DFT results

r²SCAN predicts that TiPtSi [Pnma] has a mean linear thermal expansion (100 K) of 4.7 ppm/K, a mean linear thermal expansion (200 K) of 7.4 ppm/K, a mean linear thermal expansion (300 K) of 8.3 ppm/K, a mean linear thermal expansion (400 K) of 8.8 ppm/K, a mean linear thermal expansion (500 K) of 9.0 ppm/K and a mean linear thermal expansion (700 K) of 9.2 ppm/K.
r²SCAN gives zinc dioxide [Pa-3, No. 205] a mean linear thermal expansion (100 K) of 3.5 ppm/K, a mean linear thermal expansion (200 K) of 7.4 ppm/K, a mean linear thermal expansion (300 K) of 9.1 ppm/K, a mean linear thermal expansion (400 K) of 10.0 ppm/K, a mean linear thermal expansion (500 K) of 10.4 ppm/K and a mean linear thermal expansion (700 K) of 10.8 ppm/K.
r²SCAN gives Al1 Hf3 N1 [Cmcm, No. 63] a mean linear thermal expansion (100 K) of 4.0 ppm/K, a mean linear thermal expansion (200 K) of 6.0 ppm/K, a mean linear thermal expansion (300 K) of 6.8 ppm/K, a mean linear thermal expansion (400 K) of 7.3 ppm/K, a mean linear thermal expansion (500 K) of 7.5 ppm/K and a mean linear thermal expansion (700 K) of 7.7 ppm/K.
r²SCAN predicts that CuGe2P3 [Imm2] has a mean linear thermal expansion (100 K) of 2.4 ppm/K, a mean linear thermal expansion (200 K) of 5.7 ppm/K, a mean linear thermal expansion (300 K) of 7.1 ppm/K, a mean linear thermal expansion (400 K) of 7.6 ppm/K, a mean linear thermal expansion (500 K) of 7.9 ppm/K and a mean linear thermal expansion (700 K) of 8.2 ppm/K. In the lab, CuGe2P3 (E1, F-43m) shows a linear thermal expansion coefficient of 8.21 10⁻⁶/K.